Relaxed structures from a DFT study of the aqueous cleavage of the Si-Si bond of Si(OH)3-Si(SiH3)2GeH3 (a cluster model of SiGe) by water; 3 further explicit waters

They can include metastable forms and fragments. Learned potentials proposed many of the starting structures.

The reactants' complex (1 Ge, 20 H, 7 O and 4 Si atoms, singlet), relaxed in B3LYP-D4 in a continuum of water:
32
pbc="F F F"
O 1.731 2.018 -0.271
Si 0.512 1.016 -0.694
O 0.613 0.913 -2.33
O -0.914 1.702 -0.216
Si 0.749 -1.097 0.294
Si 2.788 -2.029 -0.384
Si 0.727 -0.94 2.632
Ge -1.022 -2.574 -0.355
O -1.508 -0.419 -3.446
O -3.081 0.71 -1.441
O -1.001 2.646 2.373
O 1.732 2.875 2.277
H 1.79 2.322 0.677
H -0.101 0.419 -2.8
H -1.76 1.356 -0.619
H 3.002 -3.368 0.229
H 2.82 -2.189 -1.863
H 3.925 -1.154 0.011
H 0.879 -2.287 3.244
H -0.554 -0.356 3.112
H 1.839 -0.083 3.124
H -0.902 -3.916 0.401
H -2.402 -1.966 -0.037
H -0.965 -2.884 -1.867
H -1.714 -0.26 -4.381
H -1.418 -1.382 -3.361
H -3.645 1.408 -1.808
H -2.65 0.291 -2.221
H -1.296 1.925 2.95
H -1.073 2.283 1.459
H 2.141 2.223 2.866
H 0.758 2.799 2.445

The products' complex (1 Ge, 20 H, 7 O and 4 Si atoms, singlet), relaxed in B3LYP-D4 in a continuum of water:
32
pbc="F F F"
O -0.786 -1.392 -1.244
Si -0.442 -2.375 0.006
O 0.015 -1.578 1.351
O 0.739 -3.408 -0.449
Si 1.51 1.591 -0.493
Si 2.474 3.581 0.287
Si 0.726 1.914 -2.68
Ge 3.157 -0.145 -0.468
O -2.005 0.116 2.05
O -3.559 -2.104 2.226
O -2.459 0.63 -0.62
O -1.747 -3.292 0.436
H -1.382 -0.611 -1.081
H -0.605 -0.886 1.69
H 1.551 -3.036 -0.826
H 2.99 3.418 1.673
H 3.61 3.969 -0.59
H 1.485 4.694 0.288
H 0.352 0.629 -3.323
H -0.465 2.806 -2.684
H 1.789 2.555 -3.5
H 2.732 -1.328 -1.364
H 3.394 -0.675 0.96
H 4.496 0.394 -1.014
H -2.008 0.73 2.799
H -2.343 0.619 0.359
H -2.655 -0.602 2.266
H -3.555 -2.58 3.07
H 0.379 1.225 0.397
H -2.196 1.521 -0.897
H -2.964 -2.62 1.638
H -2.23 -3.762 -0.261

An intermediate (1 Ge, 20 H, 7 O and 4 Si atoms, singlet), relaxed in B3LYP-D4 in a continuum of water:
32
pbc="F F F"
O -1.23 -0.132 -2.673
Si -0.772 0.806 -1.283
O 0.018 2.034 -2.114
O -2.377 0.957 -0.791
Si 0.559 -0.883 -0.323
Si 2.576 -0.886 -1.514
Si -0.475 -2.946 -0.73
Ge 1.103 -0.849 2.007
O 2.15 2.689 0.519
O -1.536 1.579 2.64
O -3.092 -0.373 1.548
O -0.44 2.032 0.252
H -0.513 -0.436 -3.247
H 0.065 1.875 -3.068
H -2.984 0.545 -1.425
H 2.311 -0.938 -2.978
H 3.355 0.354 -1.241
H 3.438 -2.049 -1.165
H -1.898 -2.907 -0.292
H -0.453 -3.302 -2.175
H 0.19 -4.049 0.017
H -0.12 -1.21 2.877
H 2.196 -1.905 2.296
H 1.64 0.514 2.492
H 2.504 2.12 1.222
H 2.631 2.413 -0.279
H -0.896 1.253 3.291
H -2.101 0.799 2.415
H -2.871 0.037 0.679
H -2.681 -1.251 1.519
H 0.515 2.288 0.368
H -0.813 1.823 1.158

An intermediate (1 Ge, 20 H, 7 O and 4 Si atoms, singlet), relaxed in B3LYP-D4 in a continuum of water:
32
pbc="F F F"
O -1.883 1.37 1.363
Si -1.271 0.43 2.524
O -1.735 1.118 3.921
O -1.641 -1.139 2.529
Si -0.598 0.615 -1.544
Si 0.032 2.178 -3.184
Si -1.548 -0.962 -3.007
Ge 1.564 -0.44 -1.378
O 1.646 2.368 1.263
O 1.891 -1.504 2.339
O -0.897 -2.777 0.586
O 0.419 0.5 2.377
H -1.556 1.193 0.423
H -1.579 0.654 4.758
H -1.365 -1.742 1.778
H -1.148 2.911 -3.74
H 0.924 3.243 -2.626
H 0.763 1.654 -4.383
H -0.727 -1.391 -4.185
H -2.842 -0.485 -3.586
H -1.892 -2.238 -2.298
H 2.261 -0.887 -2.698
H 1.555 -1.746 -0.517
H 2.631 0.448 -0.666
H 2.1 1.967 0.5
H 1.028 3.012 0.877
H 1.504 -2.254 2.82
H 1.951 -1.797 1.411
H -1.499 -2.749 -0.176
H -0.039 -2.489 0.226
H 0.918 1.308 1.913
H 1.03 -0.368 2.378

An intermediate (1 Ge, 20 H, 7 O and 4 Si atoms, singlet), relaxed in B3LYP-D4 in a continuum of water:
32
pbc="F F F"
O -1.788 -0.941 0.647
Si -1.02 -2.342 0.93
O -1.917 -3.6 0.407
O -0.751 -2.406 2.549
Si -0.222 1.45 -1.073
Si -2.06 1.285 -2.524
Si 0.519 3.595 -1.668
Ge 1.337 0.147 -2.366
O 1.006 1.006 1.933
O -0.507 0.054 3.743
O 2.517 -0.907 1.209
O 0.446 -2.454 0.205
H -1.281 -0.141 0.36
H -2.847 -3.668 0.672
H -0.391 -3.211 2.953
H -3.215 2.117 -2.065
H -2.579 -0.115 -2.599
H -1.814 1.695 -3.942
H 1.855 3.908 -1.076
H 0.663 3.85 -3.136
H -0.401 4.662 -1.167
H 1.54 0.55 -3.856
H 0.926 -1.356 -2.425
H 2.766 0.137 -1.752
H -0.612 -0.887 3.466
H 0.444 1.165 1.101
H -0.063 0.028 4.606
H 1.66 0.242 1.672
H 3.038 -0.602 0.448
H 1.855 -1.53 0.828
H 0.384 0.645 2.682
H 0.51 -2.375 -0.762
